First-principles data

compound & space group & theory & result \\
\hline
tetragonal Co4LaCaP4 & P4/mmm & SevenNet-0 (machine-learned potential) & Hill-averaged shear modulus GH 35.63 GPa; Young's modulus (Voigt–Reuss–Hill average) 94.30 GPa; c11 176.9 GPa; c12 67.00 GPa; c13 71.45 GPa; c33 85.29 GPa \\
Y4HfN5 & I4/m & PET-OMAD-S (machine-learned potential) & Hill-averaged shear modulus GH 140.0 GPa; Young's modulus (Voigt–Reuss–Hill average) 340.4 GPa; c11 391.9 GPa; c12 106.3 GPa; c13 98.88 GPa; c33 404.4 GPa \\
rhombohedral CoRhLa6 & R-3 & SevenNet-0 (machine-learned potential) & Hill-averaged shear modulus GH 5.45 GPa; Young's modulus (Voigt–Reuss–Hill average) 15.52 GPa; c11 40.06 GPa; c12 30.83 GPa; c13 28.65 GPa; c33 50.79 GPa \\
cubic CrLa3O & Pm-3m & MACE-MPA-0 (machine-learned potential) & Hill-averaged shear modulus GH 19.74 GPa; Young's modulus (Voigt–Reuss–Hill average) 52.22 GPa; c11 68.10 GPa; c12 39.59 GPa; c44 24.55 GPa; polycrystalline Poisson's ratio ν (Hill average) 0.323 \\
hexagonal SrHOBr & P63mc & SevenNet-0 (machine-learned potential) & Hill-averaged shear modulus GH 13.54 GPa; Young's modulus (Voigt–Reuss–Hill average) 35.55 GPa; c11 59.74 GPa; c12 24.47 GPa; c13 17.73 GPa; c33 48.39 GPa \\
orthorhombic WMoZr3 & Cmcm & PET-MAD-S 1.6 (machine-learned potential) & Hill-averaged shear modulus GH 14.86 GPa; Young's modulus (Voigt–Reuss–Hill average) 42.31 GPa; ω_max(Γ) of the simulation cell 193.4 cm^-1; mixing enthalpy with respect to I4/mmm Zr3W2 and I4/mmm Zr3Mo2 4.567 meV atom⁻¹; polycrystalline Poisson's ratio ν (Hill average) 0.424; longitudinal acoustic velocity (polycrystalline average) 3.488 km/s \\
monoclinic InCuTeS & Cc & PET-OMat-S (machine-learned potential) & Hill-averaged shear modulus GH 21.28 GPa; Young's modulus (Voigt–Reuss–Hill average) 56.17 GPa; ω_max(Γ) of the simulation cell 272.7 cm^-1; mixing enthalpy with respect to I-42d CuInS2 and I-42d CuInTe2 23.09 meV atom⁻¹; polycrystalline Poisson's ratio ν (Hill average) 0.320; longitudinal acoustic velocity (polycrystalline average) 3.862 km/s \\
orthorhombic Pd2Pt5Ni3Ru2 & Imm2 & PET-OMat-S (machine-learned potential) & Hill-averaged shear modulus GH 88.96 GPa; Young's modulus (Voigt–Reuss–Hill average) 234.9 GPa; ω_max(Γ) of the simulation cell 218.5 cm^-1; mixing enthalpy with respect to P4/mmm RuPt4Pd and P4/mmm RuNi4Pd -23.18 meV atom⁻¹; polycrystalline Poisson's ratio ν (Hill average) 0.320; longitudinal acoustic velocity (polycrystalline average) 4.681 km/s \\
monoclinic Ta2AlLaO8 & Cm & DFT-PBEsol & Hill-averaged shear modulus GH 54.87 GPa; Young's modulus (Voigt–Reuss–Hill average) 140.6 GPa; polycrystalline Poisson's ratio ν (Hill average) 0.281 \\
tetragonal K2CsI3 & I4/mmm & PET-OMat-S (machine-learned potential) & Hill-averaged shear modulus GH 4.53 GPa; Young's modulus (Voigt–Reuss–Hill average) 11.65 GPa; polycrystalline Poisson's ratio ν (Hill average) 0.286; longitudinal acoustic velocity (polycrystalline average) 2.187 km/s; vt (polycrystal) 1.198 km/s; ΘD (elastic) 106.6 K \\
orthorhombic Ir5Ta3 & Pbam & SevenNet-0 (machine-learned potential) & Hill-averaged shear modulus GH 30.39 GPa; Young's modulus (Voigt–Reuss–Hill average) 88.10 GPa; ω_max(Γ) of the simulation cell 142.7 cm^-1; polycrystalline Poisson's ratio ν (Hill average) 0.450; longitudinal acoustic velocity (polycrystalline average) 4.087 km/s; vt (polycrystal) 1.236 km/s \\
orthorhombic YbCs2BrCl3 & Immm & DFT-r2SCAN & Hill-averaged shear modulus GH 8.89 GPa; Young's modulus (Voigt–Reuss–Hill average) 23.30 GPa; mixing enthalpy with respect to I4/mmm Cs2YbCl4 and I4/mmm Cs2YbBr4 21.09 meV atom⁻¹; polycrystalline Poisson's ratio ν (Hill average) 0.311; longitudinal acoustic velocity (polycrystalline average) 2.832 km/s; vt (polycrystal) 1.484 km/s \\
tetragonal CoIr4Ru4 & I4/mmm & PET-OMat-S (machine-learned potential) & Hill-averaged shear modulus GH 198.6 GPa; Young's modulus (Voigt–Reuss–Hill average) 487.2 GPa; c11 591.7 GPa; c12 107.1 GPa; c13 198.1 GPa; c33 485.1 GPa \\
orthorhombic Ga5InP6 & Pmm2 & DFT-PBEsol & Hill-averaged shear modulus GH 48.44 GPa; Young's modulus (Voigt–Reuss–Hill average) 121.2 GPa; polycrystalline Poisson's ratio ν (Hill average) 0.251; empirically estimated Vickers hardness 7.315 GPa \\
trigonal Al2SrGe2O8 & P-3 & SevenNet-l3i5 (machine-learned potential) & Hill-averaged shear modulus GH 34.58 GPa; Young's modulus (Voigt–Reuss–Hill average) 90.79 GPa; c11 147.5 GPa; c12 70.64 GPa; c13 45.65 GPa; c33 118.7 GPa \\
tetragonal Au8Pt & I4/mmm & MACE-MPA-0 (machine-learned potential) & Hill-averaged shear modulus GH 24.38 GPa; Young's modulus (Voigt–Reuss–Hill average) 69.29 GPa; c11 186.9 GPa; c12 117.6 GPa; c13 135.7 GPa; c33 166.2 GPa \\